Relaxed structures from a DFT study of Si2H6 adsorbed on Ni/Si-terminated NiSi(111) precovered with 0.6 iPr-dad per nm²

They can include metastable forms and reference structures, such as a clean host or a free molecule. Learned potentials proposed many of the starting structures, and made any amorphous part.

A slab (C8H22N2Ni56Si66), relaxed in rev-vdW-DF2 with the first 68 atoms held:
154
Lattice="12.7812 0 0 -2.3901 12.0786 0 0 0 30" pbc="T T F"
Si 12.391 1.375 6
Si 5.402 4.395 6
Si 11.195 7.415 6
Si 4.207 10.434 6
Ni 7.761 0.351 6.214
Ni 0.773 3.371 6.214
Ni 6.566 6.391 6.214
Ni -0.422 9.41 6.214
Si 2.795 2.331 6.349
Si 8.588 5.351 6.349
Si 1.6 8.37 6.349
Si 7.393 11.39 6.349
Si 8.068 2.721 6.425
Si 1.08 5.741 6.425
Si 6.873 8.76 6.425
Si -0.115 11.78 6.425
Ni 10.09 1.681 6.56
Ni 3.102 4.701 6.56
Ni 8.895 7.721 6.56
Ni 1.907 10.74 6.56
Si 5.46 0.657 6.774
Si 11.253 3.677 6.774
Si 4.265 6.697 6.774
Si 10.058 9.716 6.774
Ni 4.741 2.824 7.511
Ni 10.534 5.844 7.511
Ni 3.546 8.863 7.511
Ni 9.339 11.883 7.511
Ni 1.213 1.257 7.78
Ni 7.007 4.277 7.78
Ni 0.018 7.296 7.78
Ni 5.811 10.316 7.78
Si 7.483 0.404 8.517
Si 0.494 3.424 8.517
Si 6.288 6.443 8.517
Si -0.701 9.463 8.517
Ni 8.646 2.4 8.731
Ni 1.658 5.42 8.731
Ni 7.451 8.439 8.731
Ni 0.463 11.459 8.731
Si 10.668 1.36 8.866
Si 3.16 1.75 8.942
Si 3.68 4.379 8.866
Si 8.953 4.77 8.942
Si 9.473 7.399 8.866
Si 1.965 7.789 8.942
Si 2.485 10.419 8.866
Si 7.758 10.809 8.942
Ni 5.182 0.71 9.077
Ni 10.975 3.73 9.077
Ni 3.987 6.749 9.077
Ni 9.78 9.769 9.077
Si 6.345 2.706 9.291
Si -0.643 5.725 9.291
Si 5.15 8.745 9.291
Si -1.838 11.765 9.291
Ni -0.167 1.853 10.028
Ni 5.627 4.873 10.028
Ni -1.362 7.892 10.028
Ni 4.432 10.912 10.028
Ni 9.087 0.286 10.296
Ni 2.099 3.305 10.296
Ni 7.892 6.325 10.296
Ni 0.903 9.345 10.296
Si 8.368 2.453 11.033
Si 1.38 5.472 11.033
Si 7.173 8.492 11.033
Si 0.185 11.512 11.033
Ni 3.725 1.421 11.229
Ni 9.522 4.439 11.234
Ni 8.338 10.478 11.215
Ni 2.535 7.49 11.258
Si 5.746 0.373 11.406
Si 11.529 3.368 11.416
Si 4.544 6.408 11.413
Si 9.826 6.808 11.445
Si 10.342 9.433 11.411
Si 11.028 0.749 11.49
Si 4.028 3.793 11.491
Si 2.848 9.851 11.454
Ni 6.051 2.742 11.571
Ni -0.93 5.745 11.577
Ni 4.863 8.79 11.582
Ni -2.112 11.79 11.576
Si 0.256 7.74 11.735
Si 1.441 1.736 11.779
Si 7.23 4.743 11.794
Si 6.059 10.783 11.789
Ni 7.688 0.888 12.542
Ni 0.688 3.908 12.534
Ni 6.481 6.925 12.536
Ni -0.561 9.963 12.68
Ni 8.747 8.328 12.848
Ni 1.748 11.393 12.842
Ni 9.937 2.292 12.854
Ni 2.955 5.359 12.855
Si 3.393 1.378 13.626
Si 9.176 4.333 13.631
Si 8.042 10.404 13.61
Ni 11.559 0.428 13.726
Ni 4.513 3.481 13.722
Ni 10.291 6.428 13.661
Si 2.26 7.408 13.673
Ni 3.309 9.508 13.677
Si 6.444 2.341 13.938
Ni -0.093 7.507 13.897
Ni 1.066 1.719 13.971
Si 11.868 2.813 14.029
Ni 6.834 4.618 13.989
Si -0.613 5.266 13.979
Si 4.909 5.863 14.025
Si 5.257 8.389 13.952
Si 10.724 8.687 13.98
Ni 5.65 10.662 13.97
Si -1.534 11.58 14.023
Si 3.714 11.894 13.963
Si 9.311 0.472 14.239
Si 2.303 3.593 14.246
Si 8.083 6.525 14.223
Si 1.089 9.551 14.207
N 10.766 9.332 15.607
C -1.498 10.66 15.853
H 2.981 10.052 16.043
N 0.912 10.157 15.97
H 9.808 7.653 16.306
H 8.135 9.493 16.398
C -0.16 10.77 16.415
H -2.195 11.275 16.445
C 10.112 8.63 16.729
H 4.683 0.304 16.762
C 2.171 10.206 16.779
H 2.05 8.072 17.199
C 8.848 9.337 17.222
H -0.022 11.47 17.248
H -0.806 7.803 17.489
C 2.411 11.544 17.466
C 2.182 9.02 17.742
H 9.071 10.316 17.676
H 3.447 11.563 17.837
C 11.097 8.35 17.863
H 8.356 8.721 17.989
H 3.147 8.982 18.267
H -1.341 9.286 18.336
H 1.75 11.707 18.332
H 1.381 9.112 18.492
H 10.611 7.744 18.643
H 0.763 10.452 20.709
H 5.609 0.92 21.566
H 4.274 10.82 21.716
Si 1.121 10.674 22.143
Si 3.223 11.701 22.304
H 1.125 9.352 22.837
H 0.067 11.534 22.757
H 3.562 11.964 23.734
